aluminum titanium oxide Al<sub>4</sub>TiO<sub>8</sub> (C2/m, #12), temperature: 300
functional: Boltzmann equation in the hybrid HSE06
average lattice thermal conductivity at 300 K from the Boltzmann transport equation (HSE06): 19.04 W/m-K
HSE06 Boltzmann-transport lattice thermal conductivity κ<sub>l</sub> along the poorest-conducting direction at 300 K: 11.13 W/m-K
κ<sub>L</sub>,max/κ<sub>L</sub>,min at 300 K (HSE06, BTE): 2.76
average phonon linewidth as a percentage of frequency at 300 K from a BTE calculation at the HSE06 level: 1.31 %
κ<sub>C</sub>/(κ<sub>P</sub> + κ<sub>C</sub>) at 300 K (phonon BTE, HSE06): 3.61 %

neodymium tantalum silicide Nd<sub>2</sub>Ta<sub>3</sub>Si<sub>4</sub> (P2<sub>1</sub>/c, #14), (100) slab
functional: r²SCAN
surface energy σ: 1.38 J/m^2